Simulation summary

DFT-PBE run on ordered Hf0.25Zr0.75O2 (space group P-4m2, No. 115), under biaxial strain of +1.5% in the (001) plane, other dimensions fixed (remark: doubtful) finished: hole mass (harmonic mean over directions) = 1.470 m_e
rVV10 run on Sn3MgO4 (space group P4mm) finished: hole mass (harmonic mean over directions) = 0.961 m_e
PBE0@PBE run on ordered WSe1.5Te0.5, atomically thin sheet, uniaxial ΔL/L0 = +0.75% along the in-plane direction orthogonal to a shortest lattice vector finished: computed smallest direct gap = 2.489 eV
DFT-PBEsol run on MgCdIn4O8 (space group F-43m, No. 216) finished: volume = 13.4 Å³ per atom